Computed values

r2SCAN run on Ta4Nb7 in No. 2, -0.5% (001) biaxial strain finished: a-axis length = 2.854 Å, b lattice parameter = 7.154 Å, length of lattice vector c = 9.837 Å, mass density = 11.54 g/cm^3, mean NN distance = 2.833 Å, shortest Nb–neighbor distance in the first coordination shell = 2.816 Å
PBEsol run on FeCo2Ni2 in No. 160, +0.75% (0001) biaxial strain finished: a-axis length = 2.468 Å, length of lattice vector c = 30.27 Å, mass density = 9.079 g/cm^3, mean NN distance = 2.460 Å, shortest Fe–neighbor distance in the first coordination shell = 2.468 Å, longest Fe–X distance (X = first-shell neighbor) = 2.499 Å
r2SCAN run on LaNiRhSn2 in No. 129, -4.5% (001) biaxial strain finished: a-axis length = 4.253 Å, length of lattice vector c = 11.12 Å, mass density = 8.883 g/cm^3, mean NN distance = 2.715 Å, shortest Sn–neighbor distance in the first coordination shell = 2.561 Å, longest Sn–X distance (X = first-shell neighbor) = 2.602 Å
r2SCAN run on AlPb2NbO6 in No. 38 finished: a-axis length = 7.817 Å, b lattice parameter = 5.604 Å, length of lattice vector c = 5.619 Å, mass density = 8.505 g/cm^3, mean NN distance = 2.036 Å
r2SCAN run on Si2CGe in No. 26, -1.5% (100) biaxial strain finished: a-axis length = 3.461 Å, b lattice parameter = 6.001 Å, length of lattice vector c = 5.637 Å, mass density = 3.994 g/cm^3, mean NN distance = 2.021 Å, shortest C–neighbor distance in the first coordination shell = 1.897 Å
HSE06 run on Al5BNP3As2 in No. 6 finished: a-axis length = 6.441 Å, b lattice parameter = 3.662 Å, length of lattice vector c = 8.953 Å, mass density = 3.164 g/cm^3, mean NN distance = 2.120 Å, cell angle beta (conventional cell) = 90.19 deg
r2SCAN+D3(BJ) run on PtN2O2 in No. 166, +2.4% [1-100] uniaxial strain finished: a-axis length = 3.197 Å, mass density = 6.249 g/cm^3, mean NN distance = 1.667 Å, shortest Pt–neighbor distance in the first coordination shell = 2.040 Å, longest Pt–X distance (X = first-shell neighbor) = 2.055 Å, average strain perpendicular to the loading direction = -0.774 %
r2SCAN run on V4ZnAlC2 in No. 187 finished: a-axis length = 2.897 Å, length of lattice vector c = 13.04 Å, mass density = 5.609 g/cm^3, mean NN distance = 2.182 Å, shortest Al–neighbor distance in the first coordination shell = 2.735 Å, longest Al–X distance (X = first-shell neighbor) = 2.897 Å
r2SCAN run on Zr2Co2Li in No. 71, -2% [010] uniaxial strain finished: a-axis length = 4.121 Å, b lattice parameter = 5.160 Å, length of lattice vector c = 7.285 Å, mass density = 6.588 g/cm^3, mean NN distance = 2.418 Å, shortest Zr–neighbor distance in the first coordination shell = 2.554 Å
r2SCAN run on HfZrTi2Ge8 in No. 25 finished: a-axis length = 3.719 Å, b lattice parameter = 3.727 Å, length of lattice vector c = 14.76 Å, mass density = 7.683 g/cm^3, mean NN distance = 2.639 Å, shortest Ti–neighbor distance in the first coordination shell = 2.698 Å
PBEsol run on FePd4Zn in No. 123 (remark: not the ground state) finished: a-axis length = 2.797 Å, length of lattice vector c = 10.63 Å, mass density = 10.92 g/cm^3, mean NN distance = 2.587 Å, shortest Fe–neighbor distance in the first coordination shell = 2.578 Å, longest Fe–X distance (X = first-shell neighbor) = 2.797 Å
r2SCAN run on SrCaMgAl7 in No. 115, at p = 8 GPa finished: a-axis length = 4.212 Å, length of lattice vector c = 22.30 Å, mass density = 2.861 g/cm^3, mean NN distance = 2.681 Å, shortest Ca–neighbor distance in the first coordination shell = 3.208 Å, longest Ca–X distance (X = first-shell neighbor) = 3.531 Å